Calculations on Ni5MnO6 (P3112) with r2SCAN+U yield a shear modulus μ of 100 GPa and a modulus of elasticity of 257 GPa.